Computed values

formula & symmetry & system & measured & functional & remark & result \\
\hline
amorphous indium gallium zinc oxide with an atomic ratio of In:Ga:Zn = 10:1:1 & - & In atom (neighbours O at 2.11, 2.12, 2.22, 2.35 and 2.37 Å; H at 1.94 Å; nearest metal In at 3.29 Å; 1.94 Å from the defect) at an O vacancy holding one H (charge +1; as H on metal; the missing O was bonded to 3 In; nearest metals In at 1.9 Å, In at 2.2 Å, In at 2.8 Å, In at 3.3 Å and In at 3.6 Å) & - & LAK ΔSCF on r2SCAN geometries & not checked against measurements; a learned potential made the glass; without the cell's charged background, about 0.2 eV higher per unit of positive charge & In 3d chemical shift in binding energy, referenced to the average of all In sites in the defect-free film 0.25 eV \\
the reaction cyclo[CH(SiI3)CHCHCHCH]* → (Cp)* + SiI3* on Si-terminated C49-TiSi2(021) (axes a < c < b) & - & - & - & harmonic transition-state theory on RPBE//rev-vdW-DF2 & - & log10 of the reactive sticking coefficient at 300 °C -17.8 \\
HfO$_2$ in the tetragonal P42/nmc phase & - & in-plane lattice fixed to the polar phase's (101) plane at +1% biaxial strain, most stable orientation of this phase & - & LDA & not checked against measurements & calculated electronic band gap 4.5 eV \\
the FeB-type TiSi(010) / 7.7 F atoms per nm² / FeB-type TiSi(010) junction & - & listed from the bottom up, close-packed rows parallel & - & r²SCAN & an idealized interface & fluorine net Bader charge per unit area -6.1 e/nm² \\
clean RuAl(110) & - & surface Ru atom (bonded to 6 Al and 4 Ru, and to C and Ru of the adsorbate; 0.1 Å above the adsorbate-free surface's top heavy atom) beside reacted RuCp2 (split into C10H9Ru (on Al and Ru) and H (on Ru)), surface coverage 1.00 nm⁻² & - & r2SCAN on r2SCAN+rVV10 geometries & other products may be lower & atoms-in-molecules (AIM) charge on Ru in the ground state -1.48 e; Ru Bader charge (core-hole state, incl. hole charge) -1.34 e \\
zinc-blende InP & F-43m & Fe on In's site, net spin 5 μB at charge 0 and 4 μB at charge -1 & InP (F-43m): defect level above the valence band 0.7 eV (for Fe, deep acceptor), defect level below the conduction band 0.65 eV (for Fe, deep acceptor) & r²SCAN & this level is far from its measurements; this method missed its lab check & E(0/−) - E$_{VBM}$ 0.71 eV; E$_{CBM}$ - E(0/−) 0.32 eV \\
amorphous indium gallium zinc oxide with an atomic ratio of In:Ga:Zn = 5:1:3 & - & O atom (of a hydroxyl; neighbours Zn at 2.01 Å (which has 4 O), In at 2.17 Å (5 O), In at 2.30 Å (6 O); H at 1.002 Å; 1.0 Å from the defect) at interstitial H (charge +1; as a hydroxyl; nearest metals Zn at 2.2 Å, Ga at 2.5 Å, In at 2.7 Å, In at 2.7 Å and In at 2.7 Å), spectrum broadened by 1 eV, photon energies calibrated using the experimental ZnO peak & - & r2SCAN with a full core hole & not checked against measurements; a learned potential made the glass; the structure isn't a minimum in HSE06 & O K-edge XANES peak height (absolute cross section, peak 1 of 2) 0.92 Mb; O K-edge absorption cross section at the 2nd of 2 peaks 1.50 Mb \\
isolated neutral Ru–Tl atom pair & - & lowest-lying state found, measured from the free-atom dissociation limit & - & scalar-relativistic LDA & not checked against measurements; lacks spin-orbit coupling, which matters here & interaction energy at a separation of 1.8 Å 6.425 eV; interaction energy at a separation of 2 Å 0.519 eV; interaction energy at a separation of 2.2 Å -1.826 eV; interaction energy at a separation of 2.4 Å -2.681 eV \\
SiF adsorbed on Rh(111) & - & - & - & RPBE//rev-vdW-DF2 & the same calculation in rev-vdW-DF2 missed its lab check & reaction energy to form it from the gases HF, SiH$_4$ and H$_2$ -2.58 eV \\
amorphous InGaZnO4 (cooled at 270 K/ps) & - & Zn atom (bonded to 4 O at 1.89 to 2.08 Å), defect-free, quenched sample 6 & - & r²SCAN & such values missed their lab check; a learned potential made the glass; the sign means little, as η is near 1 & nuclear quadrupole coupling constant C_Q of ⁶⁷Zn 34.2 MHz; η$_Q$ 0.98 \\
otherwise clean Si$_{0.5}$Ge$_{0.5}$(001)-(2×1) coherently strained to Si (−2.0% strain) & - & reaction SiH2Cl* → SiH2* + Cl* (decomposition of an adsorbed fragment; the group's Cl moves to a surface Si atom that is three or more bonds from its site, and its Si atom bonds to a surface Ge atom that is two bonds from its site) at the two atoms of one dimer (Si-SiH2Cl and Si-Cl), 2.36 nm² supercell & - & r2SCAN+rVV10 & one random arrangement of the alloy; the reference surface relaxed to a lower form & d(Cl–Si) at the TS (bond formed) 2.27 Å; d(Si–Ge) at the TS (bond formed) 3.04 Å; R(Si-Cl) in the transition-state geometry, bond broken 2.61 Å; lower-bound estimate of the transition structure's imaginary frequency 184 cm^-1 \\
a-HfOF$_2$ & - & reaction HfCl3* + F* + SiCl4(g) → HfCl4* + SiFCl3(g) at a top Hf atom (originally bonded to 6 F), 1.39 nm² supercell & - & r2SCAN+rVV10 & not checked against measurements; a state may be metastable; one site of one small amorphous model & ligand-uptake reaction energy 0.08 eV \\
short-circuited Ru(0001)/Pca2_1-Hf$_{0.5}$Zr$_{0.5}$O$_2$(111)/Ru(0001) heterostructure & - & 6-cation-layer ordered-alloy film, hcp Ru coherently strained to it, single domain, abrupt interfaces, cubic fluorite as the polarization reference, 1/2 N added at the top contact per cation of the outermost layer, polarized upward & - & PBEsol on r2SCAN+rVV10 geometries & not checked against measurements & electric field across the film thickness (negative when opposing the polarisation) 1.9 MV/cm \\
Cu$_2$O(100) model of the Cu native oxide, with 5.6 bridging OH sites per nm² & - & reaction OH* + AcOH → OAc* + H2O (AcOH = acetic acid), 1.43 nm² surface unit cell, gas-phase pressure of 10 Pa & - & transition-state theory on HSE06-D3(BJ)//r2SCAN+rVV10 & not checked against measurements & decadic logarithm of the rate constant for release of the gaseous product from the surface in s⁻¹ at 250 °C 12.8 \\
ZnO & - & Na$_{\mathrm{Zn}}$–Va$_{\mathrm{O}}$ complex, charge -1, atom: O with 3 Zn at 1.92 to 1.93 Å and 1 Na at 2.17 Å, 2.2 Å from the defect & - & PBEsol ΔSCF on r2SCAN geometries & such values missed their lab check & O 1s XPS chemical shift relative to the defect-free host -1.06 eV \\
Ga vacancy near the interface of Al2O3 on GaN(0001) & - & 3.4 Å into the GaN from interface 1, the Ga face, (0001), of GaN against Al2O3, at a site bonded to 4 N, Fermi level at the VBM of GaN, against α-Ga & - & HSE06 & one site in one model; not converged with the cell's size; a hybrid's energy for a metal is a doubtful reference; not checked against measurements & formation energy of the -3 charge state 12.74 eV \\
beta-Si$_3$N$_4$ & - & C$_{\mathrm{Si}}$ defect, q = -2, with off-site relaxation of the carbon atom & - & HSE06 & - & on-site force constant of C along the softest direction 22.5 eV/Å²; middle eigenvalue of the on-site force-constant matrix of C 27.0 eV/Å²; on-site IFC of C (stiffest axis) 34.1 eV/Å² \\
amorphous In-Ga-O with In:Ga = 2:1 & - & In atom (neighbours O at 2.11, 2.20, 2.22, 2.22 and 2.32 Å; H at 1.94 Å; nearest metal Ga at 3.06 Å; 1.94 Å from the defect) at an O vacancy holding one H (charge +1; as H on metal; the missing O was bonded to 3 In and 1 Ga; nearest metals In at 2.1 Å, Ga at 2.1 Å, In at 2.4 Å, In at 2.6 Å and In at 3.3 Å) & - & HSE06 on r2SCAN geometries & such values missed their lab check, which had only other elements; a learned potential made the glass; the sign means little, as η is near 1 & ¹¹⁵In nuclear quadrupole coupling constant (C_Q) -120 MHz; η$_Q$ 0.93 \\
intact Ga–O bond near the amorphous HfO$_2$/amorphous InGa$_3$Zn$_2$O$_8$ interface & - & 2.2 Å into the amorphous InGa3Zn2O8 from interface 1, total charge 0, reaction: Ga-O + NH3 → Ga-NH2 + H-O & - & r2SCAN + transition-state theory with a kT/h prefactor & one path at one site in one model; more than one step, with one saddle converged; not checked against measurements & log10 of the ZPE-corrected forward rate constant in s⁻¹ at 125 °C -0.1; log10 of the ZPE-corrected forward rate constant in s⁻¹ at 400 °C 5.5 \\
aq. reaction producing SiH(OH)(SiH$_3$)(OSiH$_3$) + SiH$_4$ from H$_2$O + SiH(SiH$_3$)$_2$(OSiH$_3$) & - & non-ionized species at 1 mol·L⁻¹ in pure water, solvent not modeled explicitly & - & DLPNO-CCSD(T)/CBS//B3LYP-D4 plus ωB97M-V/SMD solvation & checked against only a few measurements & Gibbs free energy change for the reaction at 25 °C -103.9 kJ/mol \\
unsupported (0001) slab of corundum-type α-Al$_2$O$_3$ (space group R$\bar{3}$c) containing 8 cation layers & - & reference cell for hkl: 4.8 × 4.8 × 13.0 Å, adsorbate loading per face: 1 HCl per 20 Å² & - & r2SCAN+rVV10 & not checked against measurements & CN_eff (cation layer 1 from the surface, two-face average) 4.8; CN_eff (cation layer 2 from the surface, two-face average) 5.8; CN_eff (cation layer 3 from the surface, two-face average) 5.8; CN_eff (cation layer 4 from the surface, two-face average) 5.8 \\
gas-phase reaction Al(CH3)3 + Si(NH2)(OSiH3)3 → Al(CH3)2(NH2) + Si(CH3)(OSiH3)3 & - & second reactant: a molecular model of an amino group on oxide; surface modeled: silicon oxynitride & - & ωB97X-D3(BJ) & - & activation entropy ΔS‡ at 298 K and 1 bar for the singlet pathway from isolated reactants -243.6 J/(mol K); ZPE contribution to ΔH‡ relative to the separated reactants on the singlet surface 15.6 kJ/mol \\
bare Pt(111) surface & - & one impact of a neutral 6.8 eV Xe atom, incident axis tilted 30° from the surface normal, two top-layer Pt atoms 1.38 and 1.69 Å off axis, slab T = 0 K, at the time step of largest force on the projectile & - & r2SCAN molecular dynamics & one trajectory, not a mean & force F exerted on the projectile 11.3 eV/Å; distance between the projectile and the nearest Pt atom 2.22 Å; projectile depth below the topmost host atom (negative if above) -1.66 Å; projectile kinetic energy 1.98 eV \\
reaction NiCl$_2$* + Si* → NiCl* + SiCl* on Si-terminated NiSi$_2$(111) & - & - & - & harmonic transition-state theory on optB88-vdW//rev-vdW-DF2 & the same calculation in rev-vdW-DF2 missed its lab check on barriers; the path may rise further; the barrier may be too low, as DFT didn't follow the whole path; a lower minimum lies just before the saddle; only an estimate, as no saddle converged & base-10 logarithm of the per-site forward rate constant in s⁻¹ at 200 °C and unit coverages 10.3; base-10 logarithm of the per-site forward rate constant in s⁻¹ at 300 °C and unit coverages 10.7; base-10 logarithm of the per-site forward rate constant in s⁻¹ at 400 °C and unit coverages 11.0 \\
gaseous TiCp(OMe)3 & - & - & - & PBE0-D3(BJ) & - & molecular dipole 1.84 D; HOMO energy, E$_{HOMO}$ -6.84 eV; calculated ε$_{LUMO}$ − ε$_{HOMO}$ 6.23 eV; zero-point energy (ZPE) 551.2 kJ/mol; standard molar entropy at 298 K 526 J/(mol K); harmonic ν̃ of the most intense IR band 1200 cm^-1 \\
pseudomorphic V overlayer on Ru(0001) & - & - & - & PBEsol & the same calculation in r2SCAN+rVV10 missed its lab check on wetting; the program warned about an electronic state & adsorption energy per atom of the first monolayer, free-atom reference (positive = exothermic) 5.89 eV \\
gas-phase dissociation InF3(py)⁺ (in loosely held pieces) → InF3⁺ + pyridine & - & py: pyridine & - & ωB97M-V//ωB97X-D3(BJ) & not checked against measurements & E$_{diss}$ at 0 K 4.11 eV \\
amorphous indium gallium zinc oxide with an atomic ratio of In:Ga:Zn = 4:1:1 & - & O atom (bonded to 3 In at 2.07 to 2.11 Å), quenched sample no. 1, free of defects & - & LAK on r2SCAN geometries & such values missed their lab check; a learned potential made the glass & ¹⁷O quadrupolar coupling constant C_Q 4.59 MHz \\
Bi-doped SiGe (F-43m, 6.25% of Si sites substituted, 1.5×10²¹ cm⁻³) & - & ordered alloy, periodically repeated neutral dopants, lattice constants fixed at the undoped r2SCAN values, no SOC & - & LAK on r2SCAN geometries & the same calculation in HSE06 missed its lab check & calculated ΔE$_g$ on doping (host-like band edges) -0.123 eV \\
CH$_2$OH* → HCHO* + H* on the Si-terminated (10$\bar{1}$1) surface of hexagonal MoSi$_2$ & - & - & - & RPBE//rev-vdW-DF2 & not checked against measurements; the surface itself rearranges & ΔE of reaction with adsorbates at infinite separation -0.88 eV \\
gas-phase ion-pair formation e⁻ + SiEtCl2 → SiCl2⁻ + C2H5⁺ + e⁻ & - & - & - & ωB97M-V//ωB97X-D3(BJ) & not checked against measurements & thermodynamic energy threshold E$_{thr}$ at 0 K 8.67 eV \\
gas-phase dissociation VO(OMe) → VO + OCH3 & - & - & - & r2SCAN-D4//ωB97X-D3(BJ) & not checked against measurements & BDE(0 K) 3.67 eV \\